DFT (r2SCAN) predicts that a suspended (111)-oriented film, 0.38 nm in thickness, of TaN (Fm-3m) (3 atomic layers, Ta-terminated on both sides, T = 300 K, transport along [1-21]) (remark: not checked against measurements) has a ballistic conductance per unit width G/W of 5.70 G₀/nm, an area-normalized ballistic conductance of 1.16 ×10¹⁵ S/m², a ballistic conductance per unit area relative to bulk of 0.701 and an electrical conductivity normalized to the bulk value for the same constant relaxation time of 0.446. DFT (r2SCAN) gives a free-standing 0.87 nm thick (111) film of TiSi2 (Fddd) (with a the shortest axis and c the longest, 14 atomic layers, both faces Si-terminated and cut 0.28 Å above the next Si layer, with 4.4 H atoms/nm² adsorbed in an ordered layer on the top face, 300 K, current along [1-10]) (remark: not checked against measurements) a ballistic conductance per unit width at E − E$_{F}$ = -0.2 eV of 3.93 G₀/nm, a ballistic conductance per unit width at E − E$_{F}$ = -0.1 eV of 3.89 G₀/nm, a ballistic conductance per unit width at E − E$_{F}$ = +0.1 eV of 3.49 G₀/nm and a ballistic conductance per unit width at E − E$_{F}$ = +0.2 eV of 2.96 G₀/nm.